Computed values

Within r²SCAN+D4, monoclinic ordered Ba0.25Sr0.25Ca0.5N2 (space group #3) (remark: doubtful: it includes the strain energy of another functional's geometry) is found to have a formation energy per atom of -0.69 eV per atom.